BiRbOSe (space group P4/nmm) | DFT-HSE06 | volume 30 Å^3/atom
Pb2Cs2ClF5 (space group P4mm) | DFT-r2SCAN | volume 25 Å^3/atom
OsNiLa2Si6 (space group P4mm) | r2SCAN+rVV10 | volume 18 Å^3/atom
HfPtO4 (space group Cmmm) | DFT-r2SCAN | volume 12 Å^3/atom
Pt8Zr4MgSc3 (space group Pm-3m) | DFT-PBEsol | volume 18 Å^3/atom
Sn2GeS4 (space group Cc) | DFT-r2SCAN | volume 29 Å^3/atom
Ca2ZnP2 (space group Pmmn) | DFT-r2SCAN | volume 22 Å^3/atom
Bi2HgBa4 (space group I4/mcm) | r2SCAN+rVV10 | volume 42 Å^3/atom